First-principles data

DFT (r2SCAN) run on MoRu (Cmmm) finished: nearest neighbours (Mo–Mo) = 2.50 Å, nearest neighbours (Mo–Ru) = 2.70 Å
r²SCAN+rVV10 run on Ba6BiAs2Br3 (C2/m, no. 12) finished: nearest neighbours (Ba–As) = 3.24 Å, nearest neighbours (Ba–Bi) = 3.39 Å, nearest neighbours (Ba–Br) = 3.43 Å
r²SCAN+U run on NaUCl5 (C2/c) finished: nearest neighbours (U–Cl) = 2.58 Å, nearest neighbours (Na–Cl) = 2.78 Å
DFT (r2SCAN) run on TaNb2Rh5 (Pbam, no. 55) finished: nearest neighbours (Nb–Rh) = 2.66 Å, nearest neighbours (Ta–Rh) = 2.66 Å
r²SCAN+rVV10 run on C20H30F6FeP (C2/m, no. 12) finished: nearest neighbours (C–H) = 1.09 Å, nearest neighbours (C–C) = 1.43 Å, nearest neighbours (P–F) = 1.61 Å, nearest neighbours (Fe–C) = 2.04 Å
DFT (r2SCAN) run on LaMg4Ag5 (P4/mmm) finished: nearest neighbours (Mg–Ag) = 2.84 Å, nearest neighbours (La–Ag) = 3.31 Å
DFT (r2SCAN) run on La3Cu4Ga2 (C2/m, no. 12) finished: nearest neighbours (Cu–Ga) = 2.53 Å, nearest neighbours (La–Cu) = 2.97 Å
r²SCAN+U run on Rb2NpI4Br2 (C2/m, no. 12) finished: nearest neighbours (Np–Br) = 2.75 Å, nearest neighbours (Np–I) = 3.01 Å, nearest neighbours (Rb–Br) = 3.51 Å
DFT (r2SCAN) run on Mg8Au2Ga3 (Cmmm) finished: nearest neighbours (Mg–Au) = 2.72 Å, nearest neighbours (Mg–Ga) = 2.83 Å
DFT (r2SCAN) run on CsCl-type YIn finished: nearest neighbours (Y–In) = 3.25 Å
DFT (r2SCAN) run on HfNb8 (C2/m, no. 12) finished: nearest neighbours (Nb–Nb) = 2.82 Å, nearest neighbours (Hf–Nb) = 2.97 Å
DFT (r2SCAN) run on Zr3PtAl3Si2 (P-62m, no. 189) finished: nearest neighbours (Pt–Al) = 2.56 Å, nearest neighbours (Al–Si) = 2.59 Å, nearest neighbours (Zr–Pt) = 2.80 Å
DFT (r2SCAN) run on BaRhZn2 (Cmcm) finished: nearest neighbours (Rh–Zn) = 2.55 Å, nearest neighbours (Ba–Rh) = 3.04 Å
DFT (r2SCAN) run on Eu3BeO5 (Pnma, no. 62) finished: nearest neighbours (Be–O) = 1.60 Å, nearest neighbours (Eu–O) = 2.34 Å
r²SCAN+U+rVV10 run on CsK2MnBr5 (I4/mcm, no. 140) finished: nearest neighbours (Mn–Br) = 2.49 Å, nearest neighbours (K–Br) = 3.24 Å, nearest neighbours (Cs–Br) = 3.76 Å
DFT (r2SCAN) run on Ba2ScInO6 (Fm-3m, no. 225) finished: nearest neighbours (Sc–O) = 2.07 Å, nearest neighbours (In–O) = 2.13 Å, nearest neighbours (Ba–O) = 2.97 Å
r²SCAN+U+rVV10 run on FeSbO2Br (P2_1, no. 4) finished: nearest neighbours (Sb–O) = 2.03 Å, nearest neighbours (Fe–O) = 2.07 Å, nearest neighbours (Fe–Br) = 2.63 Å
r²SCAN+rVV10 run on C14H10BrN3O3S (P-1, no. 2) finished: nearest neighbours (H–N) = 1.02 Å, nearest neighbours (C–H) = 1.08 Å, nearest neighbours (O–N) = 1.22 Å, nearest neighbours (C–O) = 1.23 Å, nearest neighbours (C–N) = 1.34 Å, nearest neighbours (C–C) = 1.38 Å
DFT (r2SCAN) run on ScZr3N (Pm-3m, no. 221) finished: nearest neighbours (Zr–N) = 2.28 Å, nearest neighbours (Sc–Zr) = 3.23 Å
DFT (r2SCAN) run on HfTa3B4 (Pmm2) finished: nearest neighbours (B–B) = 1.87 Å, nearest neighbours (Ta–B) = 2.40 Å, nearest neighbours (Hf–B) = 2.45 Å
DFT (r2SCAN) run on ZnSiP (C2/m, no. 12) finished: nearest neighbours (Si–P) = 2.27 Å, nearest neighbours (Zn–P) = 2.32 Å
DFT (r2SCAN) run on La2Pt4Zn3Ge (P-4m2) finished: nearest neighbours (Pt–Zn) = 2.49 Å, nearest neighbours (Pt–Ge) = 2.52 Å, nearest neighbours (La–Pt) = 3.23 Å
DFT (r2SCAN) run on Rb2NaPuO4 (P2/m, no. 10) finished: nearest neighbours (Pu–O) = 1.97 Å, nearest neighbours (Na–O) = 2.42 Å, nearest neighbours (Rb–O) = 2.77 Å
r²SCAN+rVV10 run on Y3FeTe (P21/m) finished: nearest neighbours (Fe–Fe) = 2.41 Å, nearest neighbours (Y–Fe) = 2.92 Å, nearest neighbours (Y–Te) = 3.15 Å